Simulation summary

Sn2Mo3O8 in R3m was studied in r2SCAN, where its total magnetic moment per atom equals 0.0 μ_B/atom.

ZnHfZrN3 in R3m was studied in r2SCAN, where its heat of formation equals -1.3 eV atom⁻¹.

Ac4Pd2ThTe8 in I-4 was studied in r2SCAN+rVV10, where its B0 equals 53 GPa.

Hf16Ni31InAl16 in I-43m was studied in r2SCAN, where its heat of formation equals -0.6 eV atom⁻¹.

Within r2SCAN, the (3-2-12) facet of Ti6Ru7Al in R-3 is found to have a WF of 4.6 eV.

Pt3Cd7 in Imm2 was studied in r2SCAN, where its rigidity modulus equals 32 GPa and its modulus of elasticity in tension equals 85 GPa.

Within r2SCAN, CsLuO2 in P6_3/mmc is found to have a B0 of 92 GPa.

Within r2SCAN, hydrogen in an interstitial position (H_i) in Ta3W3Re2C5N3 in Pmm2 is found to have a single-atom hydrogen binding energy in the host of -1.04 eV, an effective volume of one added hydrogen atom of 2.6 Å3 and a total magnetic moment of the cell with one extra H atom relative to the pristine cell of 0.00 μ_B.

Within r2SCAN, Ir5Pt2 in R-3m is found to have a rigidity modulus of 150 GPa and a modulus of elasticity in tension of 393 GPa.

ZrIn26 in I4/mmm was studied in PBEsol, where its heat of formation equals 0.0 eV atom⁻¹.

Within the study of adsorption in HSE06 (starting from r2SCAN's structures), the (0001) surface of SrZrO3 in R-3 is found to have a HSE06 ΔE_ads(F) of 1.53 eV.

The (001) facet of LuMg2O2(BO3) in Pbam was studied in r2SCAN+rVV10, where its surface energy γ equals 1.4 J/m^2.

Within r2SCAN+rVV10, LaInS2 in P6_3/mmc is found to have a total magnetic moment per atom of 0.0 μ_B/atom.

Within HSE06, Be2GaSi2N5 in P21 is found to have a computed bandgap of 5.9 eV.

Within r2SCAN, K15O8 in F-43m is found to have a rigidity modulus of 11 GPa and a modulus of elasticity in tension of 30 GPa.

Within r2SCAN, the (131) surface of Y6N5 in C2/m (remark: on (131), next to Y) is found to have a r²SCAN barrier height ΔE‡ for dissociating adsorbed H2 of 0.18 eV, an Ea(H2(g) dissociative adsorption, r2SCAN) of 0.08 eV, a r2SCAN dissociative adsorption energy of H2 (adjacent fragments) of -1.56 eV and a r2SCAN transition-state energy for H2 dissociation of 0.08 eV.

Within vdW-DF-cx, BaSrAs in R3m is found to have a heat of formation of -0.9 eV atom⁻¹.

KTaNbMoSi6N12 in P-6 was studied in r2SCAN, where its B0 equals 110 GPa.

Within r2SCAN, Nd2MgNiO6 in P21/c is found to have a B0 of 160 GPa.

Within r2SCAN, cubic Ca3N2 is found to have a computed bandgap of 1.6 eV. Measurements on Ca3N2 (Ia-3) find a band gap of 1.55 eV (α, anti-bixbyite).

Within r2SCAN, the (011) facet of La2TiIrO6 in P2_1/c is found to have a surface energy γ of 0.6 J/m^2.

Ti2Os3Ge in P-3m1 was studied in r2SCAN, where its B0 equals 272 GPa.

Zr2NbGe2 in Cmmm was studied in r2SCAN, where its rigidity modulus equals 73 GPa and its modulus of elasticity in tension equals 188 GPa.

(H3O)PbFe5(HSO4)6(SO4)6 in P1 was studied in r2SCAN+U+rVV10, where its B0 equals 28 GPa.

The (213) facet of LuUO4 in I4_1/amd was studied in r2SCAN, where its surface energy γ equals 1.0 J/m^2.

The (0001) surface of PbBi8Sc7Te24 in R3m was studied in RPBE, where its CO adsorption energy (RPBE) equals -0.01 eV.

Within r2SCAN, the (114) surface of ZrZnGa2 in I4/mmm is found to have a surface energy γ of 1.2 J/m^2.

Within r2SCAN, the (110) surface of Sm3SbO7 in Cmcm is found to have a surface energy γ of 1.3 J/m^2.

Ni2SiAs in P2_1/c was studied in r2SCAN, where its heat of formation equals -0.3 eV atom⁻¹.

Within r2SCANh, Zn7Be24GeTe32 in P-42m is found to have a total magnetic moment per atom of 0.0 μ_B/atom.

Within HSE06, SnSO4 in I4_1/amd is found to have a computed bandgap of 5.2 eV.

Within HSE06, La2CdTe4 in Fd-3m is found to have a computed bandgap of 0.7 eV.